Simulation summary

Compound & System & Method & Remark & Result \\
\hline
F-terminated m-HfO2(-111) (18.3 F nm⁻²) & ligand transfer F* + Zn(C2H5)2 → C2H5* + ZnF(C2H5), which hands C2H5 to a top Hf atom (originally bonded to 5 F and 3 O), cell area 1.31 nm² & transition-state theory on RPBE//r2SCAN+rVV10 & r2SCAN+rVV10 missed its lab check on barriers; a higher saddle may lie on the way; the products lie above the transition state; the starting site has a lower form; the surface is metastable, as it has a lower form & log10 of the rate of crossing the barrier in s⁻¹ (from the gas at 1 Torr, per free site, 150 °C) -8.6; log10 of the rate of crossing the barrier in s⁻¹ (from the gas at 1 Torr, per free site, 250 °C) -6.8; log10 of the rate of crossing the barrier in s⁻¹ (from the gas at 1 Torr, per free site, 350 °C) -5.6 \\
cyclo[CCH(O)CH2CH2CCHCH2CH]_ads → cyclo[CCH(O)CH2CH2CCHCHCH]_ads + H_ads at the rhodium (111) surface & - & rev-vdW-DF2 & not checked against measurements & reaction energy (each species adsorbed separately) -0.65 eV \\
ReH2⁺ + H + 2e⁻ channel in electron ionization of gaseous ReH3 & - & B2GP-PLYP-D3(BJ)//ωB97X-D3(BJ) & not checked against measurements; a ground state's spin is unsure & thermochemical threshold energy at 0 K 10.08 eV \\
the gas-phase dissociation RuF2(NH2)⁺ → RuF2 + NH2⁺ & - & ωB97M-V//ωB97X-D3(BJ) & not checked against measurements & dissociation energy at 0 K 4.30 eV \\